First-principles data

compound & space group & case & theory & result \\
\hline
(100) cubic Mn$_2$ZnSe$_4$ surface & Fd$\bar{3}$m & terminated by 2 Se over 2 Mn and, on the other side, terminated by Zn over 2 Se & DFT-r2SCAN & avg. surface energy γ$_s$ 0.47 J m-2; average tensile surface stress (τ$_{11}$ + τ$_{22}$)/2 1.3 N/m \\
(110) monoclinic GaAgTeSe surface & Cc & terminated by Se over Ga and, on the other side, terminated by Ag over Te and Ag & r2SCAN+rVV10 & avg. surface energy γ$_s$ 0.46 J m-2; average tensile surface stress (τ$_{11}$ + τ$_{22}$)/2 0.1 N/m \\
Ca2ZrTiGe2O10 & P-1 & (10-1) surface, ending in Ca over O and, on the other side, ending in O over Ti & DFT-r2SCAN & avg. surface energy γ$_s$ 1.06 J m-2; energy of occupied surface states above the valence band maximum 0.67 eV; average tensile surface stress (τ$_{11}$ + τ$_{22}$)/2 0.3 N/m \\
(101) tetragonal ZnBeSi$_2$P$_4$ surface & I$\bar{4}$ & terminated by a half-occupied layer of Zn over P & DFT-r2SCAN & avg. surface energy γ$_s$ 1.37 J m-2; average tensile surface stress (τ$_{11}$ + τ$_{22}$)/2 0.5 N/m \\
Zr2Sb & I4/mmm & (110) surface, ending in Zr over ZrSb and, on the other side, ending in ZrSb over Zr & DFT-r2SCAN & avg. surface energy γ$_s$ 1.39 J m-2; average tensile surface stress (τ$_{11}$ + τ$_{22}$)/2 2.3 N/m \\
(100) tetragonal Cu$_4$TiSc surface & P4/mmm & terminated by ScCu$_2$ over TiCu$_2$ and, on the other side, terminated by TiCu$_2$ over ScCu$_2$ & DFT-r2SCAN & avg. surface energy γ$_s$ 2.10 J m-2; average tensile surface stress (τ$_{11}$ + τ$_{22}$)/2 1.1 N/m \\
NdAu3Al7 & R-3c & (01-12) surface, ending in Au over Al and, on the other side, ending in Al over Al and AuAl & DFT-r2SCAN & avg. surface energy γ$_s$ 1.35 J m-2; average tensile surface stress (τ$_{11}$ + τ$_{22}$)/2 1.1 N/m \\
(11$\bar{2}$3) rhombohedral CaZn$_3$C$_4$O$_{12}$ surface & R32 & terminated by O over 2 O and C and, on the other side, terminated by O over 2 O, O and Ca & DFT-r2SCAN & avg. surface energy γ$_s$ 0.62 J m-2; energy of occupied surface states above the valence band maximum 0.29 eV; onset of empty surface states below the bulk CB edge 0.59 eV; average tensile surface stress (τ$_{11}$ + τ$_{22}$)/2 1.2 N/m \\
YCr2Al20 & Fd-3m & (100) surface, ending in 4 Al over Al and, on the other side, ending in 2 Al over YAl4 & DFT-r2SCAN & avg. surface energy γ$_s$ 1.11 J m-2; average tensile surface stress (τ$_{11}$ + τ$_{22}$)/2 2.6 N/m \\
Gd5Y3O12 & I212121 & (101) surface, ending in GdO3 over 2 Gd and, on the other side, ending in GdO2 over Y2O & DFT-r2SCAN & avg. surface energy γ$_s$ 1.26 J m-2; energy of occupied surface states above the valence band maximum 0.31 eV; onset of empty surface states below the bulk CB edge 0.61 eV; average tensile surface stress (τ$_{11}$ + τ$_{22}$)/2 0.3 N/m \\
(10$\bar{1}$1) rhombohedral Ba$_7$AlB$_6$O$_{18}$ surface & R$\bar{3}$ & terminated by Ba over 2 O and, on the other side, terminated by B over O & DFT-r2SCAN & avg. surface energy γ$_s$ 0.70 J m-2; average tensile surface stress (τ$_{11}$ + τ$_{22}$)/2 0.4 N/m \\
(01$\bar{1}$2) rhombohedral CuIr$_2$Ba surface & R3m & terminated by Cu over BaIr and, on the other side, terminated by Ir over BaIr & DFT-r2SCAN & avg. surface energy γ$_s$ 1.43 J m-2; average tensile surface stress (τ$_{11}$ + τ$_{22}$)/2 0.9 N/m \\
(100) monoclinic ordered IrGe$_{0.75}$Si$_{0.25}$ surface & Pm & terminated by Ge over 2 Ir and Ge and, on the other side, terminated by Ge over 2 Ir and Si & DFT-r2SCAN & avg. surface energy γ$_s$ 2.19 J m-2; average tensile surface stress (τ$_{11}$ + τ$_{22}$)/2 2.5 N/m \\
(110) cubic Au$_3$La$_3$Sb$_4$ surface & I$\bar{4}$3d & terminated by 2 Sb over LaAu and, on the other side, terminated by LaAu over Sb & r2SCAN+rVV10 & avg. surface energy γ$_s$ 1.19 J m-2; average tensile surface stress (τ$_{11}$ + τ$_{22}$)/2 1.2 N/m \\
(0001) hexagonal RhLa$_2$Si$_3$ surface & P6/mmm & terminated by a half-occupied layer of La over RhSi$_3$ & DFT-r2SCAN & avg. surface energy γ$_s$ 1.55 J m-2; average tensile surface stress (τ$_{11}$ + τ$_{22}$)/2 0.7 N/m \\
(110) cubic Al$_{16}$Ru$_7$Sc$_6$ surface & Fm$\bar{3}$m & terminated by 2 Al over 2 Sc and, on the other side, terminated by Sc$_2$Ru$_3$Al$_8$ over 2 Al & DFT-r2SCAN & avg. surface energy γ$_s$ 1.80 J m-2; average tensile surface stress (τ$_{11}$ + τ$_{22}$)/2 1.4 N/m \\
ErAgPb & P-62m & (11-21) surface, ending in AgPb over Er and, on the other side, ending in 2 Pb over 2 Er & DFT-r2SCAN & avg. surface energy γ$_s$ 0.97 J m-2; average tensile surface stress (τ$_{11}$ + τ$_{22}$)/2 0.7 N/m \\
Ag4Cu3F10 & I4/mmm & (001) surface, ending in CuF2 over AgF, CuF2 and Ag and, on the other side, ending in AgF over CuF2 and Ag & DFT-r2SCAN & avg. surface energy γ$_s$ 0.45 J m-2; average tensile surface stress (τ$_{11}$ + τ$_{22}$)/2 1.1 N/m \\
(101) tetragonal SnZn$_2$GeAs$_4$ surface & I$\bar{4}$ & terminated by a half-occupied layer of Zn over As & DFT-r2SCAN & avg. surface energy γ$_s$ 0.81 J m-2; average tensile surface stress (τ$_{11}$ + τ$_{22}$)/2 0.8 N/m \\
(001) tetragonal Ni$_2$ZrSi$_2$ surface & I4/mmm & terminated by Zr over Si and, on the other side, terminated by Si over 2 Ni & DFT-r2SCAN & avg. surface energy γ$_s$ 2.28 J m-2; average tensile surface stress (τ$_{11}$ + τ$_{22}$)/2 -0.6 N/m \\
(100) tetragonal ordered W$_{0.75}$Mo$_{0.25}$ surface & P4/mmm & terminated by 2 W over WMo and, on the other side, terminated by WMo over 2 W & DFT-r2SCAN & avg. surface energy γ$_s$ 3.40 J m-2; average tensile surface stress (τ$_{11}$ + τ$_{22}$)/2 4.0 N/m \\
(10$\bar{1}$0) hexagonal Ni$_{20}$Y$_6$P$_{13}$ surface & P$\bar{6}$ & terminated by a half-occupied layer of Y over Ni and, on the other side, terminated by a half-occupied layer of Y over P & DFT-r2SCAN & avg. surface energy γ$_s$ 1.64 J m-2; average tensile surface stress (τ$_{11}$ + τ$_{22}$)/2 1.2 N/m \\
(001) monoclinic Bi$_3$SbS$_6$ surface & P2$_1$/m & terminated by S over Bi & r2SCAN+rVV10 & avg. surface energy γ$_s$ 0.32 J m-2; average tensile surface stress (τ$_{11}$ + τ$_{22}$)/2 0.2 N/m \\
HfTi3N4 & Pm-3m & (210) surface, ending in Ti2N2 over HfTiN2 and, on the other side, ending in HfTiN2 over Ti2N2 & DFT-r2SCAN & avg. surface energy γ$_s$ 2.23 J m-2; average tensile surface stress (τ$_{11}$ + τ$_{22}$)/2 1.8 N/m \\